ZrNi3Ge2 [P63/mmc], neutral Zr-on-Ni antisite (7-fold site), 36-atom cell by r²SCAN+rVV10 => density of states within about 0.4 eV of the Fermi level 0.541 states/eV per atom
Y7Ni2TeSe [Imm2, no. 44] by r2SCAN meta-GGA => density of states within about 0.4 eV of the Fermi level 0.833 states/eV per atom, energy of mixing from Y7Ni2Te2 and Y7Ni2Se2 in the Imm2 structure 1.953 meV/atom
TaFe4Zn intermetallic [F-43m, no. 216], neutral Zn vacancy, 24-atom supercell by DFT (PBEsol) => density of states within about 0.4 eV of the Fermi level 0.793 states/eV per atom, spin polarisation near the Fermi level -2.71 %, net spin moment of the cell 21.68 μB, largest spin moment on one atom 1.582 μB
Co2HfSi2 [I4/mmm], Ir substituting for Hf, 11.1% Ir by HISS => density of states within about 0.4 eV of the Fermi level 0.267 states/eV per atom